Si3GeSn2 [I-4m2], (100) surface, 4.1 Å film, hydrogen-capped
functional: LDA
electron affinity (EA): 3.5 eV

Si (silicon), (111) facet, 9.5 Å film with H-terminated surfaces
functional: HSE06
electron affinity (EA): 3.4 eV

HfSSe [P3m1], sheet, 3 layers
functional: LDA
remark: doubtful
electron affinity (EA): 5.4 eV

β-gallium(II) sulfide [P63/mmc], two-dimensional crystal, 2L
functional: r2SCAN+D3(BJ)
electron affinity (EA): 3.8 eV

InGaNAs(11-20) surface [P3m1], 3.7-Å-thick slab
functional: PBE
electron affinity (EA): 3.8 eV

GaBN2(11-20) surface [P3m1], 7.2-Å-thick slab
functional: r2SCAN+rVV10
electron affinity (EA): 3.1 eV

ordered In0.5Ga0.5Sb(100) surface [Pmn21], 4.5-Å-thick slab
functional: PBE
electron affinity (EA): 3.8 eV

KSbO3 [R-3], (11-20) surface, 5.5 Å film
functional: PBE
electron affinity (EA): 3.7 eV

ordered AgBr0.5I0.5(100) surface [C2/m], 12.8-Å-thick slab
functional: PBE
remark: doubtful: the cells may differ in a second way, such as a distortion that only some of them made, so their differences needn't come from the stated change
electron affinity (EA): 4.3 eV

Bi4InSbTe9 [Cm], sheet, 1 layer
functional: vdW-DF-cx
remark: doubtful
electron affinity (EA): 4.6 eV

ordered ZrPtSe0.5S3.5, two-dimensional crystal
functional: r²SCAN
remark: doubtful
electron affinity (EA): 5.3 eV

SnGeSi(11-20) surface [P3m1], 6.2 Å film with H-terminated surfaces
functional: r2SCAN+rVV10
electron affinity (EA): 3.2 eV

B1 cesium iodide(110) surface, 8.3-Å-thick slab
functional: PBEsol
electron affinity (EA): 1.7 eV
expt.: CsI (Pm-3m): electron affinity 0.1 eV

ordered BiBr0.5I2.5 [Cm], two-dimensional crystal, 1-layer-thick film
functional: PBE+D3(BJ)
remark: doubtful
electron affinity (EA): 4.0 eV

YScInN3(100) surface [Imm2], 10.0-Å-thick slab
functional: r²SCAN
electron affinity (EA): 3.6 eV

SnSiO4 [Pmn21], (100) surface, 5.9 Å film
functional: LDA
electron affinity (EA): 6.4 eV

SiO2 (silica), slab model of the (010) surface, approximately 9 Å thick, with Se on the outermost O sites
functional: LDA
electron affinity (EA): 5.3 eV

ordered AlP0.2As0.8(100) surface [Imm2], 4.0-Å-thick slab
functional: RPBE
electron affinity (EA): 3.4 eV

MoSTe [R3m], two-dimensional crystal, 1-layer-thick film
functional: PBE+D3(BJ)
remark: doubtful
electron affinity (EA): 4.7 eV

In4Ga2Se5S, neutral Ga on the In site (site 2 of 4) in a sheet, 36-atom host supercell
functional: PBE
remark: doubtful
electron affinity (EA): 4.2 eV

ordered InTe0.5Se0.5, two-dimensional crystal
functional: PBE
electron affinity (EA): 3.8 eV

12R-PbI2 [R-3m], sheet, 3 layers
functional: LDA
electron affinity (EA): 4.2 eV

wurtzite indium antimonide(11-20) surface, 7.0-Å-thick slab
functional: PBE
electron affinity (EA): 4.2 eV
expt.: InSb (F-43m): electron affinity 4.59 eV (300 K)

HfTiO4 [P21212], (010) surface, 7.6 Å film
functional: HSEsol
electron affinity (EA): 3.4 eV